{"formula": "amorphous InGaZnO4 (cooled at 270 K/ps)", "case": "O atom (neighbours Ga at 2.01 Å (which has 5 O), In at 2.11 Å (5 O), In at 2.17 Å (6 O); 2.05 Å from the defect) at an O vacancy (charge +2; the missing O was bonded to 3 In and 1 Ga; nearest metals In at 2.0 Å, In at 2.2 Å, Ga at 2.8 Å, In at 2.8 Å and In at 3.5 Å)", "xc": "HSE06 on r2SCAN geometries", "remark": "such values missed their lab check; a learned potential made the glass; the structure isn't a minimum in HSE06; includes a lasting rearrangement of the glass", "C_Q(¹⁷O) [MHz]": 7.35, "η (EFG)": 0.08}